Simulation summary

GGA-PBEsol predicts that Al6P5As (P3m1) (remark: doubtful: the result may have an error that comes from the set-up or the analysis) has a CBM effective mass of 0.32 m_0.
MACE-MPA-0+D3(BJ) (machine-learned potential) predicts that LaBiAl₂O₆ (P3̄m1) has a V/N of 13.1 Å3/atom.
GGA-PBE predicts that HgTe (P63/mmc) (remark: doubtful) has a DOS within ~0.2 eV of EF of 0.245 states/eV per atom.
GGA-PBEsol gives ZrSiC₂ (P6₃mc) (remark: doubtful) an average high-frequency dielectric constant of 18.14.
GGA-PBEsol predicts that Zn₂Sb₂O₅ (P3̄m1) (with the lattice vectors of Cd₂Sb₂O₅) (remark: doubtful) has a DOS within ~0.2 eV of EF of 0.053 states/eV per atom.
r²SCAN predicts that Sr2IrMnO6 (P21/c) has a largest on-site spin moment of 4.180 μB.
RPBE gives InSc₃N₄ (P6̄m2) a CBM effective mass of 0.25 m_0.
GGA-PBE gives PbSnSe2 (Pmm2) a V/N of 29.3 Å3/atom.
PET-OMat-S (machine-learned potential) predicts that Nb₄V₂C₃N₃ (P3m1) (biaxially strained by +2% in the (112̄0) plane) has a total energy per atom referenced to zero strain of 10.22 meV per atom and an average in-plane stress (σxx + σyy)/2 (tensile > 0) of 7.136 GPa.
r²SCAN predicts that Cs₂AgInBr₃Cl₃ (Fmm2) has a V/N of 31.5 Å3/atom.
GGA-PBEsol predicts that P-Ti₃AlC has an a-axis lattice constant of 4.141 Å, a calculated density of 4.271 g cm⁻³ and an average distance from each atom to its closest neighbor of 2.242 Å. Experiment gives it a = 4.156 Å (perovskite).
GGA-PBE predicts that ScB₂N₃ (Cm) (biaxially strained by +1% in the (001) plane) has a V/N of 8.9 Å3/atom.